Simulation summary

| crystal | system | theory | remark | areal density of Sc(film)–Ni(electrode) contacts [per nm²] | shortest Sc(film)–Ni(electrode) distance [Å] | average Sc(film)–Ni(electrode) bond length [Å] |
|---|---|---|---|---|---|---|
| a shorted capacitor of wurtzite Ga0.67Sc0.33N (0001) between Ni-ended NiAl(001) electrodes | 8 cation planes thick, ordered alloy with zigzag chains of the rarer cation, CsCl-type NiAl strained to fit the film, abrupt single-domain model, at the interface that the polarization points away from | r2SCAN+rVV10 | not checked against measurements | 9.4 | 2.66 | 2.98 |